Computed values

* SF7B (P23, No. 195), element: S: BSE on r2SCAN BSE core-exciton binding energy of the first S K-edge peak 8.1 eV, linear dichroism in S K-edge XAS 0.00 Mb